Calculated properties

When triclinic Mg₄SiGe₃P₂As₆ (space group P1) is calculated with PBEsol, the average volume per atom is 24 Å³ per atom.

We ran PBEsol on monoclinic Mg₄ZnS₄Se (space group Cm) and found that its average volume per atom is 23 Å³ per atom.

We ran HSE06+D3(BJ) on orthorhombic ZrTa₂MoS₈ (space group Pmm2) and found that its average volume per atom is 19 Å³ per atom.

We ran SevenNet-0 (machine-learned potential) on Cu4I3Cl (space group P-43m) and found that its average volume per atom is 26 Å³ per atom.